Computed values

We ran r²SCAN with independent particles and G0W0's gap, at long wavelengths on rhombohedral RbLaO2 [R-3m] and found that its zero-frequency birefringence at the independent-particle level is 0.076 and its n(0) (IPA) is 1.81.
We ran r²SCAN with independent particles and G0W0's gap, at long wavelengths on cubic Ba2TiSnO6 [Fm-3m] and found that its zero-frequency birefringence at the independent-particle level is 0.000 and its n(0) (IPA) is 2.08.
When Li2MgZnN2 [R3m] is calculated with r²SCAN+rVV10 with independent particles and HSE06's gap, at long wavelengths, the zero-frequency birefringence at the independent-particle level is 0.004 and the n(0) (IPA) is 2.20.
When monoclinic Hg2Sb4O5Br4 [C2/c] is calculated with r²SCAN with independent particles and HSE06's gap, at long wavelengths, the zero-frequency birefringence at the independent-particle level is 0.275 and the n(0) (IPA) is 2.17.
When Tc4O11F6 [P-1] is calculated with r²SCAN+rVV10 with independent particles and HSE06's gap, at long wavelengths, the zero-frequency birefringence at the independent-particle level is 0.330 and the n(0) (IPA) is 2.27.
We ran r²SCAN+rVV10 with independent particles and HSE06's gap, at long wavelengths on cubic CsSnBr3 and found that its zero-frequency birefringence at the independent-particle level is 0.000 and its n(0) (IPA) is 2.55.
We ran r²SCAN+rVV10 with independent particles and HSE06's gap, at long wavelengths on orthorhombic Sr3P4 [Fdd2] and found that its zero-frequency birefringence at the independent-particle level is 0.400 and its n(0) (IPA) is 2.92.
When triclinic CsBrCl4 [P-1] is calculated with r²SCAN+rVV10 with independent particles and HSE06's gap, at long wavelengths, the zero-frequency birefringence at the independent-particle level is 0.566 and the n(0) (IPA) is 1.97.
We ran r²SCAN with independent particles and HSE06's gap, at long wavelengths on hexagonal Ba3Ti3O6(BO3)2 [P-62m] and found that its zero-frequency birefringence at the independent-particle level is 0.130 and its n(0) (IPA) is 2.05.
We ran r²SCAN with independent particles and HSE06's gap, at long wavelengths on SrMg2MoN4 [I-42m] and found that its zero-frequency birefringence at the independent-particle level is 0.012 and its n(0) (IPA) is 2.38.
When trigonal HgIn2Se2 [P-3m1] is calculated with r²SCAN+rVV10 with independent particles and HSE06's gap, at long wavelengths, the zero-frequency birefringence at the independent-particle level is 0.320 and the n(0) (IPA) is 2.89.
When triclinic SrSb2O2S2 [P-1] is calculated with r²SCAN+rVV10 with independent particles and HSE06's gap, at long wavelengths, the zero-frequency birefringence at the independent-particle level is 0.968 and the n(0) (IPA) is 2.92.
We ran r²SCAN with independent particles and HSE06's gap, at long wavelengths on trigonal HgSbO3 [P-31m] and found that its zero-frequency birefringence at the independent-particle level is 0.277 and its n(0) (IPA) is 2.01.
When rhombohedral AsPSe3 [R3m] is calculated with r²SCAN+rVV10 with independent particles and HSE06's gap, at long wavelengths, the zero-frequency birefringence at the independent-particle level is 0.936 and the n(0) (IPA) is 5.81.
When tetragonal Rb2PtCl4 [P4/mmm] is calculated with r²SCAN+rVV10 with independent particles and HSE06's gap, at long wavelengths, the zero-frequency birefringence at the independent-particle level is 0.140 and the n(0) (IPA) is 1.71.
We ran r²SCAN with independent particles and HSE06's gap, at long wavelengths on trirutile-type LiNbMoO6 and found that its zero-frequency birefringence at the independent-particle level is 0.083 and its n(0) (IPA) is 2.32.